First-principles data

Task: estimate the r²SCAN+rVV10 result for C3H10N10O2 (space group #2).
Answer: mean electron mass 22.00 m_e

Task: estimate the hybrid DFT (HSE06) result for HoErCBr2 (space group P3m1) (remark: 4f levels left out).
Answer: calculated least direct gap 1.63 eV